The reaction N-H* + HfCp(OMe)3 → N-Hf(C5H5)(OMe)2* + MeOH (HfCp(OMe)3 = (cyclopentadienyl)trimethoxohafnium) at a full inhibitor layer of acetylacetone (enol) (bound by Hacac + NH2* → C5H7O2* + NH3; 3.4 per nm²) on a-Si<sub>3</sub>N<sub>4</sub> with an areal density of 4.3 per nm² for NH<sub>2</sub> and 4.3 per nm² for NH (surface cell area 1.16 nm²) was studied in optB88-vdW//r2SCAN+rVV10 (remark: not checked against measurements; from a constrained structure, not a true saddle; its edge-sharing tetrahedra may be unusually reactive; one patch of a glass that a learned potential made; the slab has a lower form), where its transition-state energy (relative to the separated reactants) equals 3.58 eV, its activation barrier (from the adsorbed state) equals 4.68 eV and its shift of the transition-state energy by the inhibitor (inhibited less uninhibited surface, each at its best site) equals 4.21 eV.

Within scalar-relativistic r2SCAN, a pair of neutral Ru and W atoms in vacuum (projectile: W, target: Ru at rest, energy: lab frame, scattering: classical, potential: repulsive part, state: lowest found) (remark: not checked against measurements) is found to have a nuclear stopping cross section (at 282 eV) of 603 eV Å², a nuclear stopping cross section (at 846 eV) of 1240 eV Å², a nuclear stopping cross section (at 2819 eV) of 2490 eV Å² and a nuclear stopping cross section (at 8457 eV) of 4230 eV Å².

the gas-phase reaction AlMe2(NSi2H6) → AlMe2 + NSi2H6 (NSi2H6: disilylamido) was studied in a collision-limit estimate on ωB97M-V//PBE0-D3(BJ) (remark: not checked against measurements), where its log10 of an upper bound on the high-pressure rate constant in s⁻¹ (200 °C) equals -34.7, its log10 of an upper bound on the high-pressure rate constant in s⁻¹ (300 °C) equals -25.2 and its log10 of an upper bound on the high-pressure rate constant in s⁻¹ (400 °C) equals -18.6.

the gas-phase dissociation GeCl(NMe2)2⁺ → Ge(NMe2)2 + Cl⁺ was studied in ωB97M-V//ωB97X-D3(BJ) (remark: not checked against measurements), where its dissociation energy at 0 K equals 8.74 eV.